DFT results

## ordered Ni$_{5}$Sn$_{0.5}$Ge$_{0.5}$ (C2/m)
rev-vdW-DF2 results
remark: doubtful: it includes the strain energy of another functional's geometry
mixing enthalpy with respect to Cmmm Ni$_{5}$Sn and Cmmm Ni$_{5}$Ge: 10.41 meV per atom